Computed values

Formula	Case	Functional	Remark	Reaction energy for infinitely separated reactants and products [eV]
unsaturated Si bond on an Si atom bonded to one Ge, one O and one Si near the interface of HfO₂/SiO₂ on Si₀.₇₅Ge₀.₂₅(001) with the in-plane lattice constant of Si	0.6 Å into the Si0.75Ge0.25 from interface 1, the upper (001) face of Si0.75Ge0.25 against SiO2, total charge 0, reaction: Si• + HCl → Si-Cl + H	RPBE	one path at one site in one model; the released atom ends up bonded, not free; an end point may not be fully relaxed; not checked against measurements	1.35
an N dangling bond (backed by two Si) near the interface of Si3N4 on Si(001)	0.4 Å into the Si from interface 1, total charge 0, reaction: N• + H2 → N-H + H	RPBE	one path at one site in one model; the released atom ends up bonded, not free; not checked against measurements	0.97